In3GaSe4, sheet by HSE06 (remark: doubtful) => IP 6.4 eV
NbRh₂Al₃ in P4/mmm, #123, Sn replacing Al (SnAl) (8-fold site), 1 of 12 replaced by r2SCAN => DOS near EF (about ±0.4 eV) 0.426 states/eV per atom
SO₃ (sulfur(VI) oxide) in P2₁/c, #14 by DD-RSH-CAM => calculated largest eigenvalue gap in the neighborhood of the Fermi level 10.83 eV, calculated HOMO-LUMO energy gap ΔEHL 10.83 eV
BaAg₂SnTeS₂Se in P1, #1 by MACE-MPA-0 (machine-learned potential) => Debye temperature from elastic wave velocities 152.9 K
Ga₃Al₂N₂P₃(1 0 0) in I-4m2, #119, d_slab = 7.2 Å by HSE06 (remark: doubtful: the cells may differ in a second way, such as a distortion that only some of them made, so their differences needn't come from the stated change) => calculated direct band gap 1.332 eV
Ir₃Co(11-20) in P-6m2, #187, d_slab = 6.7 Å by optB88-vdW (remark: doubtful: it includes the strain energy of another functional's geometry) => E_surf 3.5 J/m²
Fe9Mo3Co2 in Amm2 by r2SCAN (remark: doubtful) => cell volume per atom 12 Å³ per atom
Ni₃Sn₄(10-11) in R-3m, #166, d_slab = 10.5 Å by optB86b-vdW => DOS near EF (about ±0.2 eV) 0.547 states/eV per atom